FeRh4Si2 [R-3m], (10-11) surface plane, film thickness 6.9 Å by PBEsol+DMFT -> largest persistent d-electron local moment in the paramagnet 2.813 μ_B, maximum instantaneous local moment of a d shell 2.979 μ_B
NdFe4Al8 [I4/mmm], neutral point defect Fe_{Al} (14-fold site), 26-atom simulation cell by PBEsol+DMFT -> largest persistent d-electron local moment in the paramagnet 1.957 μ_B, maximum instantaneous local moment of a d shell 2.412 μ_B
ZrNb2MoS8 [P3m1] by PBEsol+DMFT -> largest persistent d-electron local moment in the paramagnet 0.268 μ_B, maximum instantaneous local moment of a d shell 1.760 μ_B
RuCo4Ni3 [Pmm2] by PBEsol+DMFT -> largest persistent d-electron local moment in the paramagnet 1.099 μ_B, maximum instantaneous local moment of a d shell 1.696 μ_B, mass enhancement factor 2.206
Zr6RuSi2 [P-62m] by PBEsol+DMFT -> largest persistent d-electron local moment in the paramagnet 0.056 μ_B, maximum instantaneous local moment of a d shell 1.498 μ_B, mass enhancement factor 1.012
CoIn2, film with its surfaces parallel to the (101) planes, thickness ≈ 8 Å, Ir substituted for the outermost Co by PBEsol+DMFT -> largest persistent d-electron local moment in the paramagnet 0.344 μ_B, maximum instantaneous local moment of a d shell 1.432 μ_B, mass enhancement factor 1.335
CrPt2Al4 [C2/m] by PBEsol+DMFT -> largest persistent d-electron local moment in the paramagnet 3.050 μ_B, maximum instantaneous local moment of a d shell 3.353 μ_B
ZrTiPt2Si2 [Pmc21], (010) surface, 14.9 Å film by PBEsol+DMFT -> largest persistent d-electron local moment in the paramagnet 0.237 μ_B, maximum instantaneous local moment of a d shell 1.638 μ_B, mass enhancement factor 1.097
delafossite silver indium oxide, point defect Cr_{Ag}, 14.3% Cr substitution by PBEsol+DMFT -> largest persistent d-electron local moment in the paramagnet 4.709 μ_B, maximum instantaneous local moment of a d shell 4.741 μ_B
Sr2ZrMnO6 [Fm-3m] by PBEsol+DMFT (remark: not the ground state) -> largest persistent d-electron local moment in the paramagnet 2.946 μ_B, maximum instantaneous local moment of a d shell 3.147 μ_B
Na2PbMnCl6 [R3], point defect S_{Cl} (site 1 of 2), substitution level 1/24 by PBEsol+DMFT -> largest persistent d-electron local moment in the paramagnet 4.868 μ_B, maximum instantaneous local moment of a d shell 4.881 μ_B
MnPbTeO6 [P312], (11-20) surface plane, film thickness 10.2 Å by PBEsol+DMFT (remark: not the ground state) -> largest persistent d-electron local moment in the paramagnet 2.951 μ_B, maximum instantaneous local moment of a d shell 3.143 μ_B